First-principles data

formula  symmetry  system  functional  remark  initial-state part of the Ge 2p shift (relative to the perfect crystal) [eV]
diamond-cubic Ge  Fd-3m  Pt on Ge's site, at the measured lattice, charge 0, atom: Ge with 1 Pt at 2.39 Å and 3 Ge at 2.44 to 2.49 Å, 2.4 Å from the defect  r2SCAN ΔSCF  such values missed their lab check; the ground state's spin is unsure; one k-point can split like atoms by about 0.3 eV  -0.04